First-principles data

| Crystal | Space group | Case | Method | Calculated Eg [eV] | measured |
|---|---|---|---|---|---|
| AuBrCl | P2₁/m | - | HSE06+D3(BJ) | 0.00 | - |
| Hf2Ru | P4/mmm | - | HSE06 hybrid DFT | 0.00 | - |
| TiAg₃ | P6₃/mmc | (0001)-plane biaxial strain: +1% | HSE03 | 0.00 | - |
| In₂Ga₂PAs₃ | P3m1 | uniaxial [0001] strain of +3.6%, laterally clamped | r²SCAN+rVV10+SOC | 0.00 | - |
| CsScSe2 | P-3m1 | - | DD-RSH-CAM | 2.74 | - |
| Al5N2P2As | R3m | - | HSE03 | 0.00 | - |
| Pd | Fm-3m | +0.8% biaxial strain in the (110) plane | HSE06 hybrid DFT | 0.00 | unstrained Pd (Fm-3m): band gap = 0 eV (a metal, no gap) |
| Hf₄InPC₂ | P6̄m2 | - | r²SCAN+SOC | 0.00 | - |